Q: What does the study of a defect (r2SCAN, against HSE06's band edges, with one trapped carrier's self-interaction removed) give for H in an interstitial position in vacancy-ordered double perovskite cesium hexaiodotellurate?
A: The defect formation energy (DFE) with E$_F$ at the center of the band gap, under defect-favoring growth conditions is 1.46 eV.

Q: What does the study of a defect (r2SCAN, against HSE06's band edges) give for interstitial H in stannite Cu2CdGeSe4 [I-42m]?
A: The defect formation energy (DFE) with E$_F$ at the center of the band gap, under defect-favoring growth conditions is 1.52 eV.

Q: What does the study of a defect (r2SCAN, against HSE06's band edges) give for interstitial Cl in Bi2WO6 [Pca21]?
A: The defect formation energy (DFE) with E$_F$ at the center of the band gap, under defect-favoring growth conditions is 3.70 eV and the Cl_i formation energy (E$_F$ at midgap, elemental Cl reference) is 2.50 eV.

Q: What does the study of a defect (r2SCAN+rVV10, against HSE06's band edges) give for H in an interstitial position in NbTeSeBr$_2$ [No. 2]?
A: The defect formation energy (DFE) with E$_F$ at the center of the band gap, under defect-favoring growth conditions is 1.64 eV.

Q: What does the study of a defect (r2SCAN, against HSE06's band edges, with one trapped carrier's self-interaction removed) give for a Li-for-Mg substitution in ordered MgSe$_{0.5}$S$_{0.5}$ [No. 122]?
A: The defect formation energy (DFE) with E$_F$ at the center of the band gap, under defect-favoring growth conditions is 0.42 eV.

Q: What does the study of a defect (r2SCAN+rVV10, against HSE06's band edges) give for interstitial H in MoSeBr [F-43m]?
A: The defect formation energy (DFE) with E$_F$ at the center of the band gap, under defect-favoring growth conditions is 2.06 eV.

Q: What does the study of a defect (r2SCAN+rVV10, against HSE06's band edges, with one trapped carrier's self-interaction removed) give for Tl on Cd's site in Bi2Cd3I12 [P-31m]?
A: The defect formation energy (DFE) with E$_F$ at the center of the band gap, under defect-favoring growth conditions is 0.88 eV.

Task: estimate the the study of a defect (r2SCAN, against HSE06's band edges, with one trapped carrier's self-interaction removed) result for a Li-for-Mg substitution in ordered Mg$_{0.5}$Zn$_{0.5}$Se [No. 26].
Answer: defect formation energy (DFE) with E$_F$ at the center of the band gap, under defect-favoring growth conditions 0.11 eV

Q: What does the study of a defect (r2SCAN, against HSE06's band edges, with one trapped carrier's self-interaction removed) give for H in an interstitial position in Li$_2$Ga$_2$TiGeO$_8$ [No. 19]?
A: The defect formation energy (DFE) with E$_F$ at the center of the band gap, under defect-favoring growth conditions is 0.23 eV.

Q: What does the study of a defect (r2SCAN+rVV10, against HSE06's band edges) give for a P-for-S substitution in HgZn$_2$Be$_2$S$_5$ [No. 13]?
A: The defect formation energy (DFE) with E$_F$ at the center of the band gap, under defect-favoring growth conditions is 1.06 eV.

Q: What does the study of a defect (r2SCAN, against HSE06's band edges) give for F in an interstitial position in AlSbO$_4$ (aluminium antimonate) [No. 109]?
A: The defect formation energy (DFE) with E$_F$ at the center of the band gap, under defect-favoring growth conditions is 4.30 eV and the F_i formation energy (E$_F$ at midgap, elemental F reference) is 1.53 eV.

Q: What does the study of a defect (r2SCAN+rVV10, against HSE06's band edges, with one trapped carrier's self-interaction removed) give for a Be-for-Al substitution in MgAl$_3$C$_2$N [No. 194]?
A: The defect formation energy (DFE) with E$_F$ at the center of the band gap, under defect-favoring growth conditions is 0.21 eV.